We ran r²SCAN+SOC on the (101) facet of Cu4Ta5Ge4 [I4/m] (film thickness 6.9 Å) and found that its DOS within ~0.2 eV of EF is 0.481 states/eV per atom.
When MoWSb3 [Cm] is calculated with PET-MAD-S 1.6 (machine-learned potential), the arithmetic mean of the Voigt and Reuss shear moduli is 60.85 GPa, the VRH-averaged elastic modulus E is 150.6 GPa, the max. Γ phonon freq. (computed cell) is 262.7 cm⁻¹, the mixing energy relative to Mo2Sb3 and W2Sb3 in the C2/m structure is 2.212 meV per atom, the Poisson's ratio (Hill) is 0.237 and the longitudinal sound velocity vl (polycrystalline) is 4.198 km s⁻¹.
When the (010) facet of TiY5N6 [C2/m] (film thickness 15.1 Å) is calculated with r2SCAN, the surface energy σ is 2.00 J/m2.
When Sn3InGe11C3 [P1] (far pair) is calculated with PBEsol (remark: doubtful: the cells may differ in a second way, such as a distortion that only some of them made, so their differences needn't come from the stated change), the E(pair) − E(isolated defects) is -1.016 eV.
When the (010) surface of MoNiB2 [P21/m] (6.0 Å film) is calculated with LDA, the DOS within ~0.2 eV of EF is 0.490 states/eV per atom.
When RhTiAs [F-43m] is calculated with SevenNet-0 (machine-learned potential), the bulk modulus B0 is 147 GPa.
We ran LDA on a neutral vacancy on the N sublattice in LaN2 [I4/mmm] (La-rich limit, 24-atom supercell) (remark: doubtful: it includes the strain energy of another functional's geometry) and found that its energy of formation is -1.31 eV.
We ran r²SCAN+rVV10 on a neutral vacancy on the Ti sublattice (site 2 of 2) in RuVTi2O6 [R3] (40-atom supercell) and found that its DOS within ~0.4 eV of EF is 0.186 states/eV per atom, its spin polarization around the Fermi energy is 82.41 %, its M_tot per cell is 8 μB and its max. atomic spin moment ms is 1.636 μB.